| formula | theory | work of separation [J/m²] | shortest distance across [Å] | interface dipole [eV] |
|---|---|---|---|---|
| GeSb₂Te₄(0001) on top of MgO(100) | r2SCAN+rVV10 | 0.324 | 3.41 | 0.127 |
| AlAs(110) on top of MgTe₂(110) | r2SCAN+rVV10 | 0.804 | 2.71 | 0.159 |